compound	space group	theory	result
Hf2Zn2Sn	Cmmm	r2SCAN	C11 207 GPa; C12 66.3 GPa; C13 90.5 GPa; C22 221 GPa; C23 78.8 GPa; C33 178 GPa
Ba2PdAg3Bi4	P-4m2	r²SCAN+rVV10	CIE L* 71; CIELAB a* -1; color parameter b* -5; chroma in the CIE L*a*b* colour space 5